Simulation summary

* monoclinic ordered Mg<sub>0.25</sub>Cd<sub>0.5</sub>Zn<sub>0.25</sub>Se [Cm, #8]: PET-OMat-S (machine-learned potential) lowest optical phonon at the zone centre (negative if imaginary) 40.54 cm⁻¹